Simulation summary

When a (0001)-oriented surface of C40 NbSi2 (6.6 Å film) is calculated with DFT (PBE) (remark: doubtful: it includes the strain energy of another functional's geometry), the surface energy is 2.3 J/m2. We ran DFT-LDA on a (11-20)-oriented surface of ZnMgO2 in No. 156 (9.8 Å film) and found that its electron affinity is 4.1 eV. We ran r2SCAN meta-GGA on Pb substituting for In (Pb_In) (next to 1 As and 3 P) in In6SbAs2P3 in No. 157 (16.7% Pb) and found that its theoretical widest gap near the Fermi level is 0.203 eV and its theoretical gap between filled and empty levels is 0.000 eV. We ran DFT-LDA on a (010)-oriented surface of orthorhombic Ca2Ge (7.2 Å film) (remark: doubtful: the gap is so narrow that the bands may be crossed or inverted) and found that its theoretical smallest direct gap is 0.045 eV. We ran PBE+D3(BJ) on Ga3InSe3S in No. 156 and found that its shear modulus (Hill average) is 17.96 GPa, its Young's modulus (Hill average) is 44.99 GPa, its elastic constant C11 is 85.84 GPa and its elastic constant C12 is 23.48 GPa. We ran rVV10 on P substituting for O (P_O) (site 1 of 3) in GeSi3O8 in No. 65 (1 in 16) and found that its net spin moment of the cell is 1 μB and its largest spin moment on one atom is 0.418 μB. When Sn2CuAu in No. 164 is calculated with RPBE, the formation energy is 0.0 eV/atom. When the (100) surface of GeSiN2O in P21 (9.6 Å film) is calculated with DFT-LDA (remark: doubtful: it includes the strain energy of another functional's geometry), the surface energy is 1.8 J/m2. We ran HSE06 hybrid DFT on an ultrathin sheet of Mo4SeS3Te4 (remark: doubtful: it includes the strain energy of another functional's geometry) and found that its energy of mixing from MoSeTe and MoSTe as such sheets is -1.629 meV/atom. When a (110)-oriented surface of GeSiO4 in No. 20 (10.2 Å film) is calculated with DFT (PBE) (remark: doubtful: a label or description may not fit the structure that was computed), the distance between the film's outermost nuclei is 6.933 Å. We ran SevenNet-0 (machine-learned potential) on SnPb3SeTe3 in No. 123 and found that its volume is 34 Å³/atom. We ran LAK on Hf2NbCN2 in P3m1 and found that its density of states within about 0.4 eV of the Fermi level is 0.273 states/eV per atom. We ran DFT (PBEsol) on a (11-20)-oriented surface of YSc2 in No. 166 (5.0 Å film) and found that its mean distance to the nearest neighbour is 3.074 Å, its distance between the film's outermost nuclei is 3.495 Å and its shortest distance between two atoms is 3.019 Å. When B2NP in No. 156 is calculated with DFT (PBE), the volume is 9 Å³/atom. When an ultrathin sheet of MoSeTe in No. 8 (1 layer) is calculated with HSE06 hybrid DFT, the theoretical band gap is 1.9 eV. When a (001) film of SnO2 (about 8 Å thick) is calculated with HSE06+D3(BJ), the theoretical smallest direct gap is 2.123 eV.